Calculated properties

Within r2SCAN, interstitial O at the core of the pure-edge Lomer dislocation with As core atoms in gallium arsenide (F-43m, cubic) (Burgers vector 1/2⟨110⟩, line along ⟨110⟩, glide plane (001), core structure: 5/7 ring, one defect per 16.0 Å of line) (remark: the crystal between the cell's cores is strongly sheared) is found to have a shortest interatomic distance to O at the core in charge state -2 of 1.89 Å, a Löwdin atomic charge of O at the dislocation core (defect charge state -2) of -0.73 e, a distance of the lowest-energy site from the dislocation core centre, charge state -2 of 1.7 Å and an excess Voronoi volume of its most stable site in the clean dislocation core, for charge state -2 of 12.9 %.
Within r2SCAN, P-site O at a perfect 60° dislocation with P core in indium phosphide (F-43m, cubic) (Burgers vector 1/2⟨110⟩, line along ⟨110⟩, glide plane (111), core structure: glide set, with a 5/7 ring and a single period, one defect per 16.7 Å of line) is found to have a shortest interatomic distance to O at the core in charge state +1 of 2.12 Å, a Löwdin atomic charge of O at the dislocation core (defect charge state +1) of -0.76 e, a distance of the lowest-energy site from the dislocation core centre, charge state +1 of 1.7 Å and an excess Voronoi volume of its most stable site in the clean dislocation core, for charge state +1 of -9.4 %.